1. intermetallic MnAu2 (I4/mmm), under an applied pressure of 10 GPa: DFT-PBE volumetric change -6.351 %
2. Y3Si6N11 (P4bm), under an applied pressure of 6 GPa: DFT-r2SCAN volumetric change -3.720 %